DFT results

PET-OMAD-S (machine-learned potential) gives tetragonal Ag2BaP2 in I4/mmm, No. 139 (remark: without LO-TO splitting) a highest Γ-point phonon frequency of 362 cm-1.
DFT-PBEsol gives tetragonal Mo2WZrSi8 in P4/mmm, No. 123 (remark: without LO-TO splitting) a highest Γ-point phonon frequency of 424 cm-1.
DFT-r2SCAN gives monoclinic AlGa2LaSb4 in C2/m, No. 12 (at the lattice parameters of InGa2AlSb4) (remark: without LO-TO splitting) a highest Γ-point phonon frequency of 237 cm-1.
AM05 predicts that chalcopyrite AlAgS2 (remark: without LO-TO splitting) has a highest Γ-point phonon frequency of 431 cm-1.